compound, symmetry, system, functional, remark, result
LiNiO2, C2/m, "(100) surface, 9.5 Å film", PBEsol, -, mean distance to the nearest neighbour 1.896 Å; distance between the film's outermost nuclei 9.029 Å; shortest distance between two atoms 1.817 Å
TaSSe, P2_1/m, "two-dimensional (2D) nanosheet, thickness of 5 layers", PBE+D3(BJ), -, mean distance to the nearest neighbour 2.503 Å; height between the outermost atoms 28.09 Å; mean spacing of the layers 6.177 Å
WMo, Cmmm, "(010) face, film thickness 4.5 Å", PBE, -, mean distance to the nearest neighbour 2.582 Å; distance between the film's outermost nuclei 2.114 Å; shortest distance between two atoms 2.529 Å
GaAlNP, Cm, "(010) face, film thickness 5.2 Å", PBEsol, -, mean distance to the nearest neighbour 1.988 Å; distance between the film's outermost nuclei 4.332 Å; shortest distance between two atoms 1.824 Å
CoAs, Pnma, "(010) surface, 7.0 Å film", PBE, -, mean distance to the nearest neighbour 2.291 Å; distance between the film's outermost nuclei 5.462 Å; shortest distance between two atoms 2.259 Å
Heusler Co2MnGa, Fm-3m, "(110) surface, 4.0 Å film", PBE, -, mean distance to the nearest neighbour 2.473 Å; distance between the film's outermost nuclei 2.719 Å; shortest distance between two atoms 2.467 Å
LiAg2, P-3m1, "(0001) face, film thickness 13.7 Å", PBE, -, mean distance to the nearest neighbour 2.752 Å; distance between the film's outermost nuclei 11.16 Å; shortest distance between two atoms 2.747 Å
Au, -, "(001) face, film thickness 14.6 Å", PBE, -, mean distance to the nearest neighbour 2.943 Å; distance between the film's outermost nuclei 12.50 Å; shortest distance between two atoms 2.936 Å
VSe2, P-3m1, "sheet, 4 layers", PBE+D3(BJ), -, mean distance to the nearest neighbour 2.473 Å; height between the outermost atoms 21.14 Å; mean spacing of the layers 5.990 Å
zircon-type HfSiO4, -, "(110) face, film thickness 7.0 Å", PBEsol, -, mean distance to the nearest neighbour 1.722 Å; distance between the film's outermost nuclei 6.521 Å; shortest distance between two atoms 1.631 Å
Al3Ni2, R-3m, "(0001) face, film thickness 9.9 Å", PBEsol, -, mean distance to the nearest neighbour 2.476 Å; distance between the film's outermost nuclei 7.622 Å; shortest distance between two atoms 2.475 Å
NbP, I4_1md, "(110) face, film thickness 3.5 Å", PBEsol, -, mean distance to the nearest neighbour 2.442 Å; distance between the film's outermost nuclei 2.768 Å; shortest distance between two atoms 2.423 Å
CoB, Pnma, "(100) face, film thickness 10.2 Å", PBEsol, -, mean distance to the nearest neighbour 1.933 Å; distance between the film's outermost nuclei 9.131 Å; shortest distance between two atoms 1.807 Å
Sn3SiGe2C6, Cm, "(010) face, film thickness 15.3 Å", PBE, -, mean distance to the nearest neighbour 1.982 Å; distance between the film's outermost nuclei 14.18 Å; shortest distance between two atoms 1.861 Å
MoPI, P6_3mc, "two-dimensional (2D) nanosheet, 1 ML", PBE+D3(BJ), -, mean distance to the nearest neighbour 2.555 Å; height between the outermost atoms 3.455 Å; lattice constant a 3.405 Å
HfZr2N3, Pmmn, "(010) face, film thickness 4.6 Å", PBE, -, mean distance to the nearest neighbour 2.234 Å; distance between the film's outermost nuclei 2.438 Å; shortest distance between two atoms 2.171 Å
Pd2PtCo3O6, C2/m, "(100) face, film thickness 14.7 Å", PBEsol, -, mean distance to the nearest neighbour 1.900 Å; distance between the film's outermost nuclei 13.41 Å; shortest distance between two atoms 1.839 Å
Al4PAs2Sb, P3m1, "(11-20) face, film thickness 10.2 Å", r²SCAN, -, mean distance to the nearest neighbour 2.425 Å; distance between the film's outermost nuclei 9.230 Å; shortest distance between two atoms 2.285 Å
rock-salt InTe, -, "(110) face, film thickness 20.0 Å", PBE, -, mean distance to the nearest neighbour 3.064 Å; distance between the film's outermost nuclei 17.89 Å; shortest distance between two atoms 3.012 Å
Ru, -, "(0001) face, film thickness 8.6 Å", PBE, -, mean distance to the nearest neighbour 2.604 Å; distance between the film's outermost nuclei 6.312 Å; shortest distance between two atoms 2.604 Å
MnPSeS2, -, two-dimensional (2D) nanosheet, PBEsol, not the ground state, mean distance to the nearest neighbour 2.171 Å; height between the outermost atoms 3.426 Å; lattice constant a 6.028 Å; lattice constant b 10.46 Å; mean distance from Se to its nearest neighbour 2.202 Å; mean distance from S to its nearest neighbour 2.047 Å
Ti3Pb, P6_3/mmc, "(0001) face, film thickness 4.7 Å", PBEsol, -, mean distance to the nearest neighbour 2.740 Å; distance between the film's outermost nuclei 3.182 Å; shortest distance between two atoms 2.649 Å
MgPbO2, P4mm, "sheet, 2 layers", rev-vdW-DF2, -, mean distance to the nearest neighbour 2.097 Å; height between the outermost atoms 6.187 Å; mean spacing of the layers 4.603 Å
TiSi, Cmmm, "(010) surface, 16.5 Å film", PBEsol, -, mean distance to the nearest neighbour 2.616 Å; distance between the film's outermost nuclei 14.47 Å; shortest distance between two atoms 2.615 Å
Sn, Fm-3m, "(110) face, film thickness 5.1 Å", PBE, -, mean distance to the nearest neighbour 3.184 Å; distance between the film's outermost nuclei 3.106 Å; shortest distance between two atoms 3.106 Å
tetragonal ZrAl3, -, "(100) face, film thickness 4.0 Å", PBE, -, mean distance to the nearest neighbour 2.731 Å; distance between the film's outermost nuclei 3.015 Å; shortest distance between two atoms 2.604 Å
Hf4S3Te3Se2, -, two-dimensional (2D) nanosheet, PBE, -, mean distance to the nearest neighbour 2.648 Å; height between the outermost atoms 3.940 Å; lattice constant a 3.770 Å; lattice constant b 13.11 Å; mean distance from Se to its 3 nearest neighbours 2.688 Å; mean distance from Te to its 3 nearest neighbours 2.901 Å
CaSc2ZrO6, P2_1/c, "(010) face, film thickness 10.3 Å", PBEsol, -, mean distance to the nearest neighbour 2.025 Å; distance between the film's outermost nuclei 10.02 Å; shortest distance between two atoms 1.904 Å
Bi2Se, P-3m1, "(10-10) face, film thickness 10.8 Å", PBEsol, -, mean distance to the nearest neighbour 2.902 Å; distance between the film's outermost nuclei 10.33 Å; shortest distance between two atoms 2.699 Å
Si, -, "(001)-cut slab, roughly 10 Å in thickness, outermost Si sites occupied by Ge", PBEsol, -, mean distance to the nearest neighbour 2.454 Å; height between the outermost atoms 9.114 Å; distance from a replaced site to the nearest atom of the rest of the film 2.478 Å
TiCuAl2, Imm2, "(100) face, film thickness 8.2 Å", PBE, -, mean distance to the nearest neighbour 2.570 Å; distance between the film's outermost nuclei 7.164 Å; shortest distance between two atoms 2.525 Å
η-AuSn4, Ccce, "(110) face, film thickness 5.7 Å", r²SCAN, -, mean distance to the nearest neighbour 2.780 Å; distance between the film's outermost nuclei 4.598 Å; shortest distance between two atoms 2.755 Å